Calculated properties

We ran LDA on Hg4SeSTe2 in No. 123 and found that its electronic DOS in a window of about ±0.2 eV centered on the Fermi energy is 0.501 states/eV per atom.
When PbGe3 in No. 115 (at the lattice parameters of SnGe3) is calculated with r²SCAN+rVV10, the theoretical band gap E_g is 0.0 eV.
When Sb4TeSe in P-3m1 is calculated with r²SCAN+D3(BJ), the formation energy from the elements is -0.1 eV/atom.
We ran PET-OMat-S (machine-learned potential) on Fe3O4 in No. 227 (-1.6% biaxial strain parallel to (110)) (remark: not the ground state) and found that its strain energy per atom is 4.836 meV atom⁻¹ and its avg. in-plane stress (+ = tension) is -3.942 GPa.